Calculated properties

Calculations on the etch step (*O)2SiF2 + CF4(g) → (*O)SiF3 + *OCF3 (CF4 breaking the Si-O back bond; once the site has reacted with 1 HF) on OH-terminated SiO2(101) (α-cristobalite, single silanols, 4.9 OH nm⁻²) (1.63 nm² cell) with HSE06-D3(BJ)//r2SCAN+rVV10 with a ωB97M-V cluster correction (remark: r2SCAN+rVV10 missed its lab check on barriers) yield an activation energy from the adsorbed state of 3.32 eV, a ΔETS vs. isolated reactants of 3.14 eV, a reverse barrier of 2.82 eV and an Ea,overall (largest value of later-state energy minus earlier-state energy) of 3.32 eV.
With rev-vdW-DF2, we obtain for the reaction IrCl(CO)3(g) + Al(CH3)3(g) + 1/2 H2(g) → Ir(s) + Al(CH3)2Cl(g) + 3 CO(g) + CH4(g) (remark: this method missed its lab check, putting depositions too far uphill) a reaction energy (electronic) of 0.07 eV, a reaction free energy at 200 °C with each gas at 1 bar of -1.56 eV, a reaction free energy at 300 °C with each gas at 1 bar of -1.88 eV and a reaction free energy at 400 °C with each gas at 1 bar of -2.20 eV.
With B2GP-PLYP-D3(BJ)//ωB97X-D3(BJ), we obtain for the gas-phase ion-pair formation e⁻ + TaF5(CO) → TaF5⁻ + CO⁺ + e⁻ (remark: not checked against measurements) an Eth (thermochemical, 0 K) of 13.36 eV.
Calculations on the reaction N (adatom) + P (top layer) → N (top layer) + P (adatom) (an adatom's exchange into the top layer) on clean InP(110) surface (1.47 nm² cell) with HSE06-D3(BJ)//r2SCAN+rVV10 (remark: not checked against measurements; its electronic state is in doubt) yield an activation energy from an intermediate of 2.35 eV and a reverse reaction barrier measured from an intermediate of 2.11 eV.